CaC2O4 (Pmna, #53) by DFT (r2SCAN) → Frohlich coupling strength for holes 12.0, average energy of the polar longitudinal-optic modes 52 meV
C4H2N5O6Rb (Pc, #7) by r2SCAN+rVV10 and r2SCAN → Frohlich coupling strength for holes 8.32, average energy of the polar longitudinal-optic modes 39 meV